1. ScAl7N8 (Cm), Ca on Sc's site, an ordered alloy: DD-RSH-CAM (remark: a lower state may be missing; this method missed its lab check) E(+/2+) - E_VBM 0.80 eV, E_CBM - E(+/2+) 5.21 eV, E(0/+) - E_VBM 1.34 eV, E_CBM - E(0/+) 4.67 eV, E(-/0) - E_VBM 1.94 eV, E_CBM - E(-/0) 4.07 eV
2. amorphous In-Ga mixed oxide with a molar In-to-Ga ratio of 1:5, Ga atom (neighbours O at 1.83, 1.86 and 1.87 Å; H at 1.58 Å; nearest metal Ga at 2.93 Å; 1.58 Å from the defect) at an O vacancy holding two H (charge 0; as two H on metals; the missing O was bonded to 3 Ga; nearest metals Ga at 1.9 Å, Ga at 2.0 Å, Ga at 2.1 Å, Ga at 3.7 Å and Ga at 3.9 Å): HSE06 ΔSCF on r²SCAN geometries (remark: not checked against measurements; a learned potential made the glass) XPS chemical shift ΔEb of the Ga 2p level relative to its mean in the defect-free film 0.17 eV
3. CH₃C(CH)O adsorbed on Al/Cu-terminated η2-CuAl (001) (b < c < a axis convention): optB88-vdW//rev-vdW-DF2 (remark: the same calculation in rev-vdW-DF2 missed its lab check) E_form (ref. CH₄(g), H₂O(g), H₂(g)) 1.42 eV
4. AlSb (F-43m), Ge on Al's site at the Al core of the 30° Shockley partial, Burgers vector 1/6⟨112⟩, line along ⟨110⟩, glide plane (111), core structure: glide set, with its core atoms paired along the line, one defect per 17.5 Å of line: HSE06 on r²SCAN geometries (remark: not checked against measurements) stable q (core site, EF − EV = Eg/2) 1 e, most stable charge state in the bulk with the Fermi level at mid-gap 1 e, charge transition level ε(+1/0) in the bulk, relative to the VBM 1.18 eV, charge transition level ε(0/-1) in the bulk, relative to the VBM 1.50 eV
5. reactant-side complex (gas-phase ligand exchange, MoHCl₃ + AlH₃ → MoH₂Cl₂ + AlH₂Cl), on the triplet surface: PW6B95-D3(BJ)//ωB97X-D3(BJ) (remark: not checked against measurements) 298 K enthalpy referenced to the isolated reactants -98.7 kJ mol⁻¹
6. HfZrO4 (Pc), Sr on Hf's site next to Ti on Hf's site, polar orthorhombic phase, Hf and Zr in alternate (001) planes, charge -2: r2SCAN (remark: such values missed their lab check) initial-state O 1s core-level binding-energy shift relative to the perfect crystal, averaged over 2 atoms 3.1 Å from the defect center -0.61 eV, initial-state chemical shift of the oxygen 1s binding energy for one atom 3.2 Å from the centre of the defect, referenced to the perfect lattice -0.22 eV, initial-state chemical shift of the oxygen 1s binding energy for one atom 3.7 Å from the centre of the defect, referenced to the perfect lattice -0.15 eV, initial-state chemical shift of the oxygen 1s binding energy for one atom 3.8 Å from the centre of the defect, referenced to the perfect lattice -0.18 eV, initial-state chemical shift of the oxygen 1s binding energy for one atom 3.9 Å from the centre of the defect, referenced to the perfect lattice -0.26 eV, initial-state chemical shift of the oxygen 1s binding energy for one atom 4.0 Å from the centre of the defect, referenced to the perfect lattice -0.67 eV
7. pristine monoclinic HfO₂(001), surface Hf atom (bonded to 5 O, and to Cl of the adsorbate; 0.9 Å below the adsorbate-free surface's top heavy atom; one of 2 alike) beside intact adsorbed SiCl4, adsorbed at a surface density of 0.95 × 10¹⁴ per cm²: r²SCAN ΔSCF on r²SCAN+rVV10 geometries (remark: its lab check passed, but had no case like this; the surface is metastable, as it has a lower form; its calibration, in a metal, may not carry over; at best metastable, as a reacted form is lower; less sure for a transition metal in a compound) EB(Hf 4f7/2) (adsorbate-free surface E_vac = 0, calibrated to one experimental line) 22.24 eV
8. Cl-modified Si(100) (13.5 Cl atoms/nm² added to the clean p(2×2) buckled-dimer surface), recoil ejection of SiCl3 from the surface, recoil: 3.445 eV to whole SiCl₃, direction: outward normal, surface attachment: 1 Si-Si bond, depth of group's Si below highest atom: 1.88 Å, cell: 1.18 nm², temperature: 0 K, one trajectory: r²SCAN molecular dynamics (remark: may be off, as the trajectory didn't conserve energy well) polar ejection angle θ of Si₂Cl₅ at the moment of escape 14 °, surface-parallel component of the Si₂Cl₅ translational energy at escape 0.01 eV, rotational and vibrational kinetic energy of Si₂Cl₅ on leaving the surface 0.23 eV, slab kinetic energy as Si₂Cl₅ clears the surface 0.26 eV, maximum displacement magnitude among slab atoms when the Si₂Cl₅ has just cleared the surface 1.47 Å
9. 4H-carborundum (P6₃mc), beryllium-fluorine pair (Be(Si)–Fᵢ), 4H polytype, charge 0, Cs symmetry, atom: the defect's F, with 1 C and 1 Be as neighbours: r2SCAN Einstein frequency along the stiffest axis (all other atoms fixed) 644 cm⁻¹, Einstein wavenumber along the intermediate principal axis (all other atoms fixed) 378 cm⁻¹, Einstein wavenumber along the softest principal axis (all other atoms fixed) 191 cm⁻¹
10. wurtzite GaN with 4.17% Zn and 4.17% Ge on the cation sublattice, fully relaxed, one Ga₄₄Zn₂Ge₂N₄₈ SQS, uniform switching through the layered hexagonal (P6_3/mmc) structure: r²SCAN+rVV10 (remark: not checked against measurements) activation barrier for ferroelectric switching 480.5 meV per formula unit, E_reversed − E_initial (dopants fixed in place) 0.5 meV per formula unit, c-axis spontaneous polarization, half the polarization change on switching 134.3 μC/cm²
11. W(001)/Hf₀.₅Zr₀.₅O₂ (orthorhombic)/W(001) + 6.0 O/nm², O atom (bonded to 1 Al at 1.84 Å, 2 Zr at 2.12 to 2.29 Å and 1 W at 2.31 Å; bonded to the added Al; 1.4 Å outside the electrode's outer plane that the polarization points towards) at Al on W's site (0.6 Å outside the electrode's outer plane that the polarization points towards) in a stack: r²SCAN ΔSCF (remark: atoms' shifts narrowly missed their lab check; one small model of the interface; the stack has a lower, rebuilt form) O 1s chemical shift relative to the same atom in the absence of the defect -0.33 eV
12. a shorted capacitor of polar (Pca21) HfO2 (001) between W(110) electrodes, 8 cation planes thick, bcc W strained to fit the film, abrupt single-domain model, polarization counted from cubic fluorite: r²SCAN+rVV10 (remark: this method missed its lab check; includes any change in the interface's bonding) switching-induced shift of the electron injection barrier (P away from minus toward the electrode) -0.48 eV, effective electrode screening length (λ_eff) -0.036 Å
13. zinc-blende ZnS (F-43m), nitrogen-on-sulfur substitution, N↑ − N↓ equivalent to 1 μB at q = +2 and 0 μB at q = +1: DD-r²SCAN (remark: it has rearranged away from the named sites; from an extrapolated curve; such barriers missed their lab check, and real ones can be far lower) Marcus electron-capture barrier, q = +2 1.93 eV, Marcus-theory energy barrier to hole capture, initial charge +1 0.09 eV
14. hydroxylated monoclinic ZrO₂(001) slab carrying 7.5 bridging OH groups per square nanometer, band of the antisymmetric Zr-O stretch of OH bonded to two Zr (2 modes per cell) at the reacting site after the step O-H* + HfCl4 → O-HfCl3* + HCl, slab model with a cell area of 1.1 nm²: r²SCAN+rVV10 (remark: the product may have lower forms; less sure, as it couples to atoms that were held) assigned motion's contribution to the vibrational band 37 %
15. bare Ir(111) surface, ordered monolayer of the thiol C6H5F9S (R-SH → RS* + ½ H2, R = 1H,1H,2H,2H-perfluorohexyl), packing density 2.24 molecules/nm², 1 per supercell: rev-vdW-DF2 (remark: this kind of calculation missed its lab check; such tilts were far too large) angle between the chain axis and the surface normal 62 °
16. amorphous InGaZnO_x (In/Ga/Zn molar ratio 1/3/6), O atom (bonded to 1 Ga and 2 Zn; to 1 In, 1 Ga and 2 Zn without the defect; 3.07 Å from the defect) at an O vacancy holding one H (charge +1; as H on metal; the missing O was bonded to 1 In, 1 Ga and 2 Zn; nearest metals Zn at 1.9 Å, Zn at 2.0 Å, Ga at 2.4 Å, In at 2.4 Å and Zn at 2.9 Å): HSE06 on r²SCAN geometries (remark: such values missed their lab check; a learned potential made the glass) ¹⁷O quadrupole coupling C_Q (eQV_zz/h) 5.30 MHz
17. stibnite Sb2S3 (Pnma), Ga on Sb's site, on the 4c site with 5 S neighbours at a mean 2.70 Å: HSE06 (remark: a charge may not be stable; a lower state may be missing) E(2-/0) - E_VBM 1.55 eV, E_CBM - E(2-/0) 0.29 eV
18. aqueous cleavage of the Si-Sb bond of SiF3-SbH2 (a cluster model of antimony-doped silicon) by water, associative reaction in pure water with 3 more waters included explicitly: ωB97M-V/SMD//B3LYP-D4 (remark: this method missed its lab check) largest free energy barrier at 25 °C measured from the reactants or any preceding minimum 57.6 kJ mol⁻¹, log10(k_Eyring/s⁻¹) per bond at 25 °C in pure water 2.7
19. clean (100) surface of TiN, N atom (in C4H10N; bonded to H and C, and to Ti of the surface) of the adsorbed product of the step SiH2(NHtBu)2 → SiH2(NHtBu)* + NHtBu*, adsorbed at a surface density of 0.86 × 10¹⁴ per cm²: r²SCAN on r²SCAN+rVV10 geometries (remark: the program warned about the relaxation's electronic state; the product may have lower forms) ground-state Bader charge of N -1.27 e
20. β-Si₃N₄(0001) with 6.0 NH₂/nm² and 6.0 NH/nm², band of the less bonded N-H stretch of hydrogen-bonded NH2 bonded to Mo and Si (one mode per cell) at the reacting site after the step Mo(CO)6 → Mo(CO)5* + CO, slab model with a cell area of 1.5 nm²: rev-vdW-DF2 (remark: not checked against measurements; the product may have lower forms) surface-normal component of the infrared intensity per cell 0.1 km/mol
21. titanium-doped HfO₂, antipolar orthorhombic phase (Pbca), dopant concentration 12.5% of cation sites, εxx = εyy = +2% referred to the polar phase's (111) plane, this phase's own lowest-energy orientation, one SQS realization, Hf₂₈Ti₄O₆₄: PBEsol (remark: not checked against measurements) shortest edge length of the pseudo-cubic unit cell 5.001 Å, intermediate-length cell edge in the pseudocubic setting 5.053 Å, longest pseudocubic lattice constant 5.237 Å
22. W(CH₂)(CH₃)₅* fragmentation step giving W(CH₃)₅* + CH₂* on an W(110) slab: harmonic transition-state theory on optB88-vdW//rev-vdW-DF2 (remark: the same calculation in rev-vdW-DF2 missed its lab check on barriers) log10 of the rate constant of the forward reaction in s⁻¹ at 200 °C 12.1, log10 of the rate constant of the forward reaction in s⁻¹ at 300 °C 12.3, log10 of the rate constant of the forward reaction in s⁻¹ at 400 °C 12.4
23. Co (P63/mmc), free-standing 2.38 nm thick (0001) film, 12 atomic layers: r²SCAN on rescaled PBEsol geometries max. site magnetic moment 1.88 μB, lowest site magnetic moment (largest moment taken as positive) 1.80 μB, Σμ_i over all atoms in the 12-atom cell 21.84 μB
24. amorphous InGaZnO_x (In/Ga/Zn molar ratio 1/4/1), O atom (of a hydroxyl; neighbours Ga at 1.83 Å (which has 4 O), Zn at 2.01 Å (5 O); H at 1.008 Å; 1.01 Å from the defect) at interstitial H (charge +1; as a hydroxyl; nearest metals Ga at 2.3 Å, Ga at 2.4 Å, Zn at 2.5 Å, Zn at 2.6 Å and Ga at 3.1 Å), smeared by 1 eV, energy axis anchored to the peak position measured for ZnO: LAK with a full core hole on r²SCAN geometries (remark: not checked against measurements; a learned potential made the glass) O K-edge absorption cross section at the 1st of 3 peaks 1.23 Mb, cross section at the 2nd of 3 maxima in the O K-edge NEXAFS 1.21 Mb, O K-edge XANES peak cross-section (peak 3 of 3) 0.43 Mb